First-principles data

[r2SCAN] Mg3Pt4In (I4/mmm): formation energy per atom = -0.84 eV/atom
[r2SCAN] YNiGe2 (Immm, orthorhombic): formation energy per atom = -0.73 eV/atom